First-principles data

NaCaSiTe3 (C2/m), (001) surface | DFT (r2SCAN) | surface energy 0.22 J/m2
BeB10C4(31-1) (C2) | DFT (r2SCAN) (remark: may be polar) | surface energy 2.33 J/m2
titanium germanide Ti4Ge3 (I-43d), (110)-oriented surface | DFT-PBEsol | surface energy 2.11 J/m2
Cs8K4La4H3F21(-111) (P-1) | DFT (r2SCAN) | surface energy 0.27 J/m2
LiFe2Ir4Ga (I41/amd), (213) surface | DFT (r2SCAN) | surface energy 2.48 J/m2
CdGeN2(102) (I-42d) | r2SCAN+rVV10 | surface energy 1.95 J/m2
indium telluride In7Te10 (R32), (11-20)-oriented surface | r2SCAN+rVV10 | surface energy 0.30 J/m2
tantalum indium carbide Ta6In3C4 (P-6m2), (0001)-oriented surface | DFT (r2SCAN) | surface energy 1.01 J/m2
cobalt iridium silicide CoIrSi2 (P2_1/m), (010)-oriented surface, spin-paired calculation | DFT (r2SCAN) | surface energy 2.10 J/m2
Co2MnSn (Fm-3m), (110) surface | DFT (r2SCAN) | surface energy 1.75 J/m2
Sr10O(AsO4)6(11-21) (P-6) | DFT (r2SCAN) | surface energy 0.80 J/m2
yttrium tungsten carbide Y2WC2 (C2/c), (010)-oriented surface | DFT (r2SCAN) | surface energy 1.52 J/m2
lead zinc sulfide Pb15ZnS32 (C2), (10-1)-oriented surface | DFT (r2SCAN) | surface energy 0.36 J/m2
NiPd3 (P4/nmm), (001) surface | DFT (r2SCAN) | surface energy 1.76 J/m2
Cs3InS3 (C2/m), (11-1) surface | r2SCAN+rVV10 | surface energy 0.23 J/m2
Ta4Co3Au2 (I4/mcm), (001) surface | DFT (r2SCAN) | surface energy 1.79 J/m2
Ru-Pt compound RuPt (R-3m), (0001)-oriented surface | DFT (r2SCAN) | surface energy 1.19 J/m2
TaNb11Si11B(2-12) (P1) | DFT (r2SCAN) | surface energy 1.51 J/m2
yttrium rhodium germanide Y5Rh4Ge10 (P4/mbm), (210)-oriented surface | DFT (r2SCAN) | surface energy 1.41 J/m2
strontium cadmium sulfide Sr2CdS3 (Pnma), (100)-oriented surface | r2SCAN+rVV10 | surface energy 0.84 J/m2
tetragonal MgF2(110) | DFT (r2SCAN) | surface energy 0.78 J/m2
Hf3SnO8 (Pmmm), (120) surface | DFT (r2SCAN) | surface energy 1.49 J/m2
Pb2Ru2O7 pyrochlore(210) | DFT (r2SCAN) (remark: perhaps lowered by a distortion) | surface energy 0.79 J/m2
calcium tin selenide Ca3SnSe4 (Pm-3m), (310)-oriented surface | r2SCAN+rVV10 | surface energy 0.64 J/m2
Fe-Co compound FeCo (Fd-3m), (100)-oriented surface | DFT (r2SCAN) | surface energy 2.75 J/m2
cobalt nickel silicide Co2NiSi (F-43m), (110)-oriented surface | DFT (r2SCAN) | surface energy 1.83 J/m2
Sr-Ru-Sn compound Sr3Ru4Sn13 (Pm-3n), (110)-oriented surface | DFT (r2SCAN) | surface energy 0.85 J/m2
CaHf2Be3 (R-3m), (0001) surface | DFT (r2SCAN) | surface energy 0.52 J/m2
AgSb2Se6(10-10) (P-31m) | r2SCAN+rVV10 (remark: perhaps lowered by a distortion) | surface energy 0.36 J/m2
Ta4Ir2N (Fd-3m), (210) surface | DFT (r2SCAN) | surface energy 2.81 J/m2
Zr-Zn-Al compound ZrZn2Al (P4/mmm), (211)-oriented surface | DFT-PBEsol | surface energy 1.99 J/m2
Ge2AsTe3(015) (Immm) | r2SCAN+rVV10 (remark: perhaps lowered by a distortion) | surface energy 0.25 J/m2